Calculated properties

Compound; Space group; Theory; Result
Sr2LaGaSe5; Cmc21; r2SCAN+rVV10; "Ga–Se nearest-neighbor distance 2.35 Å; La–Se nearest-neighbor distance 2.90 Å; Sr–Se nearest-neighbor distance 3.09 Å"
NiLaO₃; Pnma; r2SCAN+U; "Ni–O nearest-neighbor distance 1.95 Å; La–O nearest-neighbor distance 2.42 Å"
Tl3TeBr7; Cm; r2SCAN+rVV10; "Te–Br nearest-neighbor distance 2.71 Å; Tl–Br nearest-neighbor distance 2.96 Å"
Cu₃PbLi₄F₁₂; Im3̄; r2SCAN; "Cu–F nearest-neighbor distance 1.90 Å; Li–F nearest-neighbor distance 2.00 Å; Pb–F nearest-neighbor distance 2.67 Å"
AuAsTe; Pca2₁; r2SCAN+rVV10; "Au–As nearest-neighbor distance 2.50 Å; As–Te nearest-neighbor distance 2.61 Å"
MoMnCsCl₆; P312; r2SCAN+U+rVV10; "Mo–Cl nearest-neighbor distance 2.48 Å; Mn–Cl nearest-neighbor distance 2.54 Å; Cs–Cl nearest-neighbor distance 3.42 Å"
AgHf₄Si₄; C2/m; r2SCAN; "NN Si–Si separation 2.37 Å; Ag–Si nearest-neighbor distance 2.50 Å; Hf–Si nearest-neighbor distance 2.67 Å"
Zn₄AuPt; C2/m; r2SCAN; "NN Zn–Zn separation 2.64 Å; Pt–Zn nearest-neighbor distance 2.67 Å; Au–Zn nearest-neighbor distance 2.74 Å"
Nb₃Ti₃Sb₂; R32; r2SCAN; "Ti–Nb nearest-neighbor distance 2.62 Å; Ti–Sb nearest-neighbor distance 2.91 Å"
RaSi₇N₁₀; Pc; r2SCAN; "Si–N nearest-neighbor distance 1.66 Å; Ra–N nearest-neighbor distance 2.96 Å"
Ga₆FeTb₄Ge₆; Im3̄m; r2SCAN; "Fe–Ge nearest-neighbor distance 2.51 Å; Ga–Ge nearest-neighbor distance 2.80 Å; Tb–Ga nearest-neighbor distance 3.04 Å"
Pd₈Fe₂Ge; C2/m; r2SCAN; "Fe–Pd nearest-neighbor distance 2.51 Å; Pd–Ge nearest-neighbor distance 2.55 Å"
C₁₀H₁₀Br₂Cl₄N₂O₂U; C2/m; r2SCAN+rVV10; "N–H nearest-neighbor distance 1.03 Å; H–C nearest-neighbor distance 1.08 Å; NN C–C separation 1.38 Å; U–O nearest-neighbor distance 1.78 Å; C–Br nearest-neighbor distance 1.87 Å; H–Cl nearest-neighbor distance 2.39 Å"
Al₄GaAu₃Ca₂; P4̄m2; r2SCAN; "Au–Al nearest-neighbor distance 2.50 Å; Ga–Al nearest-neighbor distance 2.60 Å; Ca–Al nearest-neighbor distance 3.28 Å"
Cr₄Nb₂Si₅; Ibam; r2SCAN; "Cr–Si nearest-neighbor distance 2.34 Å; NN Si–Si separation 2.34 Å; Nb–Si nearest-neighbor distance 2.57 Å"
C21H23NO5S; P1; r2SCAN+rVV10; "H–N nearest-neighbor distance 1.02 Å; C–H nearest-neighbor distance 1.08 Å; C–O nearest-neighbor distance 1.21 Å; NN C–C separation 1.38 Å; O–N nearest-neighbor distance 1.41 Å; C–S nearest-neighbor distance 1.77 Å"